Calculated properties

1. K2AuAsS4 (space group P21/m, monoclinic), neutral K monovacancy (11-fold site), 32-atom cell, chemical potentials of the pure elements: HSE06 hybrid DFT (remark: doubtful: it includes the strain energy of another functional's geometry) energy of formation 4.30 eV
2. LaY5Sb6 (space group C2/m, monoclinic), (010)-oriented surface, 13.1 Å thick: DFT-LDA density of states within about 0.2 eV of the Fermi energy 0.297 states/eV per atom
3. Ba2MgF6 (space group P-3m1, trigonal): r²SCAN+SOC (remark: doubtful: it includes the strain energy of another functional's geometry) enthalpy of formation -4.07 eV per atom
4. ordered K2PdTe1.5Se0.5 (space group Cm, monoclinic): HSE06 hybrid DFT ρ_calc 4.233 g/cm3, mean nearest-neighbor separation 2.939 angstrom, a 12.64 angstrom, length of lattice vector b 3.966 angstrom, length of lattice vector c 13.01 angstrom, cell angle beta (conventional cell) 90.18 degrees
5. SiGe (space group P21/m), (010) surface, 5.9 Å film, hydrogen-capped: HISS EA 2.90 eV
6. Cs2GeCl5Br (space group I4mm, tetragonal), (100)-oriented surface, 3.7 Å thick: DFT-LDA valence band maximum below the vacuum level 6.47 eV
7. MgY2Sn9 (space group P4/mmm), neutral O interstitial, 24-atom cell: r2SCAN meta-GGA max. displacement of host atoms 0.577 angstrom
8. Cs4RbCuO2Se (space group P4/mmm, tetragonal), Ba on the Rb site, 1 in every 4 substituted: r2SCAN meta-GGA a 5.943 angstrom, length of lattice vector c 8.974 angstrom, mean dopant–neighbour distance over the 2 closest atoms 2.512 angstrom, atomic volume change ΔΩ/Ω0 0.124 %
9. CoPdHf3Si4 (space group Cm, monoclinic): PET-OMat-S (machine-learned potential) bulk modulus 159 GPa
10. Ta3CuAu2Zn6 (space group Cmmm, orthorhombic): r²SCAN+rVV10 density of states within about 0.4 eV of the Fermi energy 0.341 states/eV per atom, mixing enthalpy with respect to P4/mmm TaCuZn2 and P4/mmm TaAuZn2 -4.080 meV atom⁻¹
11. Pd2Te3 (space group R-3m, rhombohedral): HSE06 hybrid DFT density of states within about 0.4 eV of the Fermi energy 0.469 states/eV per atom
12. Mg5Hf3 (space group P4/mmm, tetragonal), In on the Mg site (site 3 of 3), 1 in every 20 substituted: DFT (PBEsol) density of states within about 0.4 eV of the Fermi energy 0.651 states/eV per atom
13. TaReSi (space group P-62m, hexagonal), (10-10)-oriented surface, 17.8 Å thick: r2SCAN meta-GGA specific surface energy 2.62 J/m^2
14. Ni3Si (space group Pm-3m, cubic), Bi on the Ni site, 1 in every 24 substituted: r2SCAN meta-GGA substitution energy E_sub 4.71 eV
15. CaYPd4Al2 (space group P-6m2): DFT (PBEsol) atomic volume 18.6 Å³ per atom
16. trirutile-type NiTa2O6, As on the Ni site, 1 in every 4 substituted: PBEsol+U net spin magnetisation per cell 5.005 μ_B, maximum atom-resolved spin moment 1.773 μ_B